First-principles data

| Compound | Method | Remark | Result |
|---|---|---|---|
| AlSb(110)/Nb interface | r2SCAN with HSE06 band edges | this method failed a lab check: a barrier's change between two contacts on one III–V crystal; this method failed a lab check: a barrier's change between two nitrides or other such compounds on Si or Ge | Schottky barrier height for electrons 0.75 eV; Schottky barrier height for holes 0.83 eV |
| Ag(111) on Al2SiO5(101) (andalusite structure) | r2SCAN+rVV10 with HSE06 band edges | - | Schottky barrier height for electrons 2.64 eV |